First-principles data

Q: What does DFT (PBEsol) give for Rb2BaSnI6 (space group R3)?
A: The conduction-band effective mass is 0.69 mₑ.

Q: What does SOGGA11 give for Sn5Se7 (space group C2/m)?
A: The E_form is -0.31 eV/atom.